Simulation summary

According to DFT (r2SCAN), Ru substituting for Ir in IrGe4 (P3121) (1 in 6) has a substitution energy of 0.4 eV.
At the r²SCAN+D3(BJ)-ATM+SOC level, MgAgSb (I-4c2, #120) (remark: doubtful: it includes the strain energy of another functional's geometry) shows a formation energy of -0.3 eV/atom.
According to r²SCAN+rVV10, the neutral Sn vacancy in wurtz-kesterite Li2CoSnS4 (32-atom supercell) has a net spin moment of the cell of 16 μB and a largest spin moment on one atom of 2.585 μB.
According to hybrid DFT (HSE06), P at the O position (4-fold site) in YAlO3 perovskite (4.17% P doping) has a theoretical widest gap near the Fermi level of 3.402 eV, a theoretical gap between filled and empty levels of 1.865 eV, a net spin moment of the cell of 1 μB and a largest spin moment on one atom of 0.388 μB.
According to hybrid DFT (HSE06), As at the S position in Al2SSe2 (I41md, #109) (on 1 of 6 sublattice sites) has a theoretical widest gap near the Fermi level of 1.726 eV, a theoretical gap between filled and empty levels of 1.726 eV, a net spin moment of the cell of 1 μB and a largest spin moment on one atom of 0.431 μB.
According to rMS-RPBEl, the (010) surface of CsS3 (P-1) (9.1 Å film) has an ionization potential of 4.1 eV.
According to DFT-PBEsol, the (001) surface of Gd2CoAl4Ge2 (I4/mmm) (9.7 Å film) has a magnetic moment of 1.6 μB/atom.
At the r²SCAN+rVV10 level, a Li substitutional (site 1 of 2) in 4H-Ge (on 1 of 32 sublattice sites) (remark: doubtful) shows a substitution energy of 1.6 eV.
According to DFT (r2SCAN), vanadium at the Ge position (site 2 of 2) in ordered Sn0.25Ge0.75O2 (C2/m, #12) (on 1 of 9 sublattice sites) has a substitution energy of -2.4 eV.
According to MS1, Pt at the Ni position in Ti2Ni (Fd-3m, #227) (on 1 of 8 sublattice sites) has a density of states within about 0.4 eV of the Fermi level of 1.119 states/eV per atom.
According to PBEsol+DMFT, MoCo2Ni (I-4m2, #119) has a largest lasting moment of a d shell in the paramagnet of 0.464 μB, a largest instantaneous moment of a d shell of 1.780 μB and a mass enhancement of the quasiparticles of 1.658.
According to hybrid DFT (HSE06), the (1 1 0) surface plane of ordered Zr0.2Ti0.8Fe (P4/mmm, #123) (8.4 Å thick film) has a theoretical band gap of 0.0 eV.
According to r²SCAN+rVV10, Cl at the F position in LiSrCuF6 (P312, #149) (on 1 of 18 sublattice sites) has a theoretical widest gap near the Fermi level of 4.970 eV and a theoretical gap between filled and empty levels of 1.454 eV.
According to DFT-PBEsol, Co4Cu (I4/m) (remark: without LO-TO splitting) has a highest zone-center phonon of 274 cm-1.
According to r²SCAN+D3(BJ)-ATM, the (101) surface of Cu2ZrF8 (I422) (14.1 Å film) has an ionization potential of 8.4 eV.
According to DFT (r2SCAN), PdAgSb4 (P4/mmm) has a theoretical band gap of 0.0 eV.
At the DFT-PBEsol level, Zn substituting for Al in Y3AlC (Pm-3m) (1 in 8) (remark: doubtful) shows a net spin moment of the cell of 0.400 μB and a largest spin moment on one atom of 0.077 μB.
According to PET-OMat-S (machine-learned potential), CoRuPt2Ni3 (Imm2) has a volume of 13 Å³/atom.
At the B1WC level, LuH2O2Cl (Pnma, #62) shows a theoretical widest gap near the Fermi level of 6.257 eV and a theoretical gap between filled and empty levels of 6.257 eV.
According to DFT (r2SCAN), AgAl2Te4 (P-42m) has a lattice constant a of 5.769 Å and a lattice constant c of 6.719 Å.
At the DFT-PBEsol level, Ti3NiAg2Al15 (Cm, #8) shows a formation energy of -0.1 eV/atom.
At the DFT-PBEsol level, the (1 1 0) surface plane of Co2AgAl3 (P4/mmm, #123) (10.0 Å thick film) shows a density of states within about 0.2 eV of the Fermi level of 0.530 states/eV per atom.
At the vdW-DF3-opt2 level, SnTe2 (P42/nmc, #137) (remark: doubtful: it relaxed to a cell whose proportions differ from the given one's by over 8%) shows a theoretical band gap of 0.0 eV.
According to hybrid DFT (HSE06), a (001) film of RuGaO4 (about 8 Å thick ({101} on the underlying tetragonal axes), with S for the outermost O) has a work function of 5.6 eV.
According to AM05, Cl substituting for Se in Au3VSe4 (P-43m) (1 in 16) has a net spin moment of the cell of 1 μB and a largest spin moment on one atom of 1.136 μB.
At the vdW-DF-cx level, the neutral O interstitial in BaGa2Si2 (Cmcm, #63) (30-atom supercell) shows a density of states within about 0.4 eV of the Fermi level of 0.178 states/eV per atom.
According to r²SCAN+D4, Sb at the Mg position in zincblende MgSe (on 1 of 27 sublattice sites) (remark: doubtful: it includes the strain energy of another functional's geometry) has a substitution energy of 5.0 eV.
According to DFT (r2SCAN), the (0 1 0) surface plane of Cu2SiS2Se (Imm2, #44) (11.0 Å thick film) has an ionization potential of 4.6 eV.
According to DFT-PBEsol, the (10-10) surface plane of NaYTl2Cl6 (R-3, #148) (8.7 Å thick film) has a theoretical smallest direct gap of 3.769 eV.
According to PET-MAD-S 1.6 (machine-learned potential), TiTa2W4 (C2/m) has a bulk modulus of 180 GPa.
At the hybrid DFT (HSE06) level, a (101) thin film of Nb2Co (t ≈ 10 Å, outermost Co atoms replaced with Ni) shows a theoretical band gap of 0.0 eV.
According to PBEsol+D3(BJ), a 2D slab of Cu2Bi2O2SSe (P4mm, #99) (3 layers thick) (remark: doubtful) has a work function of 6.1 eV.